A (1 0 0)-oriented surface of LiAuS2 in C2/m (film thickness 16.8 Å) was studied in BLYP, where its electron affinity equals 5.22 eV. Within DFT (LDA), the (110) surface of Mn2RuSn in F-43m (4.3 Å film) is found to have a work function of 4.65 eV. Within DFT (r2SCAN), As substituting for N (site 1 of 3) in Ga3AlN3P in Pm (1 in 12) is found to have a computed gap between filled and empty levels of 0.148 eV. A (1 0 0)-oriented surface of La4GaSb in C2/c (film thickness 4.1 Å) was studied in DFT (r2SCAN), where its mean distance to the nearest neighbour equals 3.020 Å, its distance between the film's outermost nuclei equals 2.765 Å and its shortest distance between two atoms equals 2.812 Å. Within MACE-MPA-0 (machine-learned potential), Ba2HfOS3 in Immm is found to have a formation energy of -2.30 eV/atom. Within HISS, Ni_Nb^{×} in NbNi2 in I4/mmm (27-atom supercell) is found to have a density of states within about 0.4 eV of the Fermi level of 0.378 states/eV per atom. A (100)-cut slab of Co3PtNi2 (around 11 Å in thickness, indices relative to the ordered structure's axes, outermost Ni exchanged for Fe) was studied in hybrid DFT (HSE06), where its density of states within about 0.2 eV of the Fermi level equals 0.264 states/eV per atom, its spin polarisation near the Fermi level equals -13.56 % and its largest spin moment on one atom equals 3.377 μB. Within HSEsol, Ge substituting for C (site 3 of 3) in Ti8C4O3 in C2/m (1 in 8) is found to have a density of states within about 0.4 eV of the Fermi level of 0.327 states/eV per atom. Within DFT-PBEsol, Al2PN in Cm is found to have a transverse speed of sound in a polycrystal of 4.826 km/s and an elastic Debye temperature of 655.1 K. Within DFT (LDA), the (100) surface of Mg2CdZnO4 in I-42m (7.1 Å film) (remark: doubtful: the gap is so narrow that the bands may be crossed or inverted) is found to have a computed band gap of 0.08 eV. Bi_Ga in Ti2GaN MAX phase (1 out of 8) was studied in hybrid DFT (HSE06), where its density of states within about 0.4 eV of the Fermi level equals 0.327 states/eV per atom. An isolated sheet of CrGaSe3 in Cmc21 (layer count 1) was studied in rVV10, where its formation energy equals -0.45 eV/atom. V_La^{×} in LaPt2Ag3 in P6/mmm (36-atom simulation cell, with respect to the elemental phases) was studied in vdW-DF-C09 (remark: doubtful: it includes the strain energy of another functional's geometry), where its formation energy equals 5.84 eV. Within DFT (r2SCAN), Al_Fe in Fe2Co3Pt3 in Pmmm (1 out of 8) is found to have a lattice constant a of 3.618 Å, a lattice constant b of 3.786 Å, a lattice constant c of 7.659 Å, a mean distance from the doped site to its 12 nearest neighbours of 2.664 Å and a change in volume per atom of 0.269 %. Within DFT-PBEsol, a sheet of HgTeCl is found to have a lattice constant a of 4.572 Å, a lattice constant b of 7.012 Å and a height between the outermost atoms of 3.281 Å. Within mBEEF, Mn8V3FeAl4 in Pm-3m (remark: doubtful) is found to have a density of states within about 0.4 eV of the Fermi level of 0.702 states/eV per atom, a spin polarisation near the Fermi level of -16.75 % and a largest spin moment on one atom of 2.709 μB.